{"compound": "trigonal ordered InTe0.5Se0.5", "space_group": "P-3m1, #164", "system": "2D form, 1L nanosheet", "method": "DFT-LDA", "hole effective mass mh* harmonically averaged over directions [m₀]": 0.220}
{"compound": "wolframite-type GaTaO4", "system": "Zr_Ga, 1 of 4 replaced", "method": "r²SCAN", "substitution energy [eV]": -2.8}
{"compound": "LaCrCl5F", "space_group": "I4mm", "method": "r²SCAN", "maximum site-projected spin moment [μB]": 2.562}
{"compound": "monoclinic BaIrRh2In4", "space_group": "C2/m, #12", "method": "r²SCAN+SOC", "DOS near EF (about ±0.4 eV) [states/eV per atom]": 0.532}
{"compound": "tetragonal AcCdPO", "space_group": "P4/nmm, #129", "method": "GGA-PBEsol", "hole effective mass mh* harmonically averaged over directions [m₀]": 0.312}
{"compound": "monoclinic InGa2As2Sb", "space_group": "Cm, #8", "system": "(010) facet, 10.5 Å slab", "method": "r²SCAN+D4", "electron affinity (EA) [eV]": 4.0}
{"compound": "rhombohedral NaAcPo2", "space_group": "R-3m, #166", "method": "HSEsol", "computed band gap [eV]": 2.0}
{"compound": "Au2In", "system": "(101) film, about 9 Å thick, with Bi for the outermost In", "method": "r²SCAN", "DOS near EF (about ±0.2 eV) [states/eV per atom]": 0.371}
{"compound": "double perovskite Ca2AlNbO6", "method": "r²SCAN", "formation energy from the elements [eV atom⁻¹]": -3.3}
{"compound": "tetragonal NbV5Mo2", "space_group": "I4/mmm, #139", "system": "Va_Nb×, 32-atom supercell, referenced to the pure elements", "method": "r²SCAN", "ΔEf [eV]": 2.8}
{"compound": "hexagonal AgAlO2", "space_group": "P63/mmc, #194", "system": "W_Al, 1 of 8 replaced", "method": "GGA-PBEsol", "remark": "doubtful: the moment doesn't fit the electron count, so bands are partly filled on this k-mesh", "computed widest band gap in the vicinity of the Fermi level [eV]": 1.147, "computed E_LUMO − E_HOMO [eV]": 0.000, "lab value": "undoped AgAlO2 (orthorhombic β, Pna21): band gap 2.95 eV"}
{"compound": "monoclinic Y6Rh5Ga", "space_group": "C2/m, #12", "system": "C_i×, 24-atom supercell", "method": "vdW-DF", "DOS near EF (about ±0.4 eV) [states/eV per atom]": 0.524}
{"compound": "TiMo3S6Se2", "space_group": "Pmm2", "system": "neutral Mo-on-Ti antisite, 48-atom cell", "method": "GFN1-xTB (tight binding)", "remark": "doubtful: it relaxed to a cell whose proportions differ from the given one's by over 8%", "DOS near EF (about ±0.4 eV) [states/eV per atom]": 0.490}
{"compound": "trigonal WCoGe", "space_group": "P31m, #157", "method": "HSE", "DOS near EF (about ±0.4 eV) [states/eV per atom]": 0.456, "near-EF spin polarization [%]": -27.35, "maximum site-projected spin moment [μB]": 1.620}
{"compound": "cubic ThNiPb", "space_group": "F-43m, #216", "system": "(110) facet, 9.3 Å slab", "method": "r²SCAN+rVV10", "electron affinity (EA) [eV]": 3.4}
{"compound": "monoclinic Sc4FeTe", "space_group": "C2/c, #15", "method": "r²SCAN+rVV10", "remark": "doubtful: it includes the strain energy of another functional's geometry", "formation energy from the elements [eV atom⁻¹]": -0.4}
{"compound": "orthorhombic CaPd6In6", "space_group": "Immm, #71", "method": "SCAN+rVV10", "remark": "doubtful: it includes the strain energy of another functional's geometry", "formation energy from the elements [eV atom⁻¹]": -0.6}
{"compound": "monoclinic Y4AuAsSe2", "space_group": "P2/m, #10", "system": "Vac_Y× (next to 2 As, 1 Au and 3 Se), 32-atom supercell, referenced to the pure elements", "method": "HSE", "remark": "doubtful: it includes the strain energy of another functional's geometry", "ΔEf [eV]": 2.8}
{"compound": "tetragonal Sc4ZrPd5", "space_group": "P4/mmm, #123", "system": "Mg_Sc (site 2 of 2), with 12.5% magnesium", "method": "HSE12", "DOS near EF (about ±0.4 eV) [states/eV per atom]": 0.534}
{"compound": "cubic Ni2B", "space_group": "Fm-3m, #225", "method": "WC", "DOS near EF (about ±0.2 eV) [states/eV per atom]": 0.396, "mean carrier speed at the Fermi energy [10⁵ m/s]": 5.290}
{"compound": "Cu2ZnSnS4", "space_group": "I-42m", "method": "HSE", "computed widest band gap in the vicinity of the Fermi level [eV]": 1.270, "computed E_LUMO − E_HOMO [eV]": 1.270}
{"compound": "trigonal RbAgSiF6", "space_group": "P312, #149", "system": "He_i×, 27-atom supercell", "method": "GGA-PBEsol", "computed widest band gap in the vicinity of the Fermi level [eV]": 3.290, "computed E_LUMO − E_HOMO [eV]": 3.290}
{"compound": "tetragonal AuLi4", "space_group": "I4/m, #87", "method": "OFR2", "DOS near EF (about ±0.4 eV) [states/eV per atom]": 0.347}
{"compound": "hexagonal W2N3", "space_group": "P63/mmc, #194", "system": "B_N (3-fold site), 1 of 24 replaced", "method": "r²SCAN+rVV10", "substitution energy [eV]": -4.1}
{"compound": "trigonal HfZrTiS6", "space_group": "P3m1, #156", "system": "P_S (site 1 of 6), 1 of 24 replaced", "method": "DFT-LDA", "remark": "doubtful", "net magnetic moment of the simulation cell (spin only) [μB]": 0.010, "maximum site-projected spin moment [μB]": 0.001}
{"compound": "Pb3SnSeTe3", "space_group": "P4mm", "system": "S substituting for Te (next to 6 Pb), 1 in 12", "method": "HSE", "computed widest band gap in the vicinity of the Fermi level [eV]": 0.322, "computed E_LUMO − E_HOMO [eV]": 0.322}
{"compound": "tetragonal IrAgCu6", "space_group": "P4/mmm, #123", "system": "Cu_Ag×, 32-atom supercell, referenced to the pure elements", "method": "GGA-PBEsol", "ΔEf [eV]": -0.2}
{"compound": "hexagonal Hf3Ir2CuAl3", "space_group": "P-62m, #189", "method": "r²SCAN", "remark": "doubtful", "DOS near EF (about ±0.2 eV) [states/eV per atom]": 0.326}
{"compound": "H8N2ClF", "space_group": "F-43m", "method": "HSE", "remark": "doubtful: the cell and its end members may not have kept one structure", "E_mix (ref. H4NF and H4NCl, both P-43m) [meV/atom]": 39.23}
{"compound": "monoclinic LuWO4", "space_group": "P2/c, #13", "system": "(010) facet, 11.0 Å slab", "method": "HSE", "ionization potential [eV]": 3.6}
{"compound": "Hf6PdAs2", "space_group": "P31m", "system": "Y substituting for Hf (4-fold site), 1 in 18", "method": "rev-vdW-DF2", "remark": "doubtful: it includes the strain energy of another functional's geometry", "substitution energy [eV]": 0.5}
{"compound": "monoclinic NaAgF2", "space_group": "C2/m, #12", "system": "(100) facet, 8.2 Å slab", "method": "DFT-LDA", "ionization potential [eV]": 6.2}